Simulation summary

Within B2GP-PLYP-D3(BJ)//ωB97X-D3(BJ), the gas-phase dissociation Nb(OMe)3 → Nb(OMe)2 + OCH3 (remark: not checked against measurements) is found to have a bond dissociation energy at 0 K of 4.21 eV.

Tricarbonyl(cycloheptatriene)molybdenum adsorbed on a full inhibitor layer of acetylacetone (enol) (bound by Hacac + OH* → C5H7O2* + H2O; 3.6 per nm²), less one molecule per cell, on amorphous Al2O3 with 7.2 OH/nm² (1.11 nm² cell) was studied in rev-vdW-DF2//r²SCAN+rVV10 (remark: not checked against measurements; one patch of a glass that a learned potential made; the slab has a lower form), where its molecular adsorption energy (negative if bound) equals -0.62 eV.